Formula & Space group & Theory & Mean Bader atomic volume of nickel [Å3] & Mean Bader atomic volume of antimony [Å3] & Mean Bader atomic volume of sulfur [Å3] \\
\hline
monoclinic Ni$_{3}$Sb$_{2}$S$_{2}$ & C2/m, #12 & r²SCAN & 11.7 & 22.8 & 20.3 \\